La3Pd4Zn4 (Immm); r2SCAN meta-GGA; atomic volume 20.5 Å3/atom
Zn8CrTa7O28 (P1); r2SCAN meta-GGA; modulus of rigidity (G) 53 GPa; Young's modulus 139 GPa
Y5CuS4 (C2/m); r2SCAN meta-GGA; B0 86 GPa
Ho2Al3 (Fdd2), (120) slab; r2SCAN meta-GGA; surface formation energy 1.27 J/m²
Mg16Co15PbGe16 (I-42m); r2SCAN meta-GGA; modulus of rigidity (G) 47 GPa; Young's modulus 119 GPa
Cu16Fe7PdSn8Se32 (I-42m); HSE06 hybrid DFT; computed Eg 0.32 eV
NaInSe2 (I-42d); HSE06 hybrid DFT; computed min. direct gap 2.34 eV
Ba2CdSe3 (Pnma); HSE06 hybrid DFT; computed min. direct gap 2.54 eV; computed band gap with SOC 2.42 eV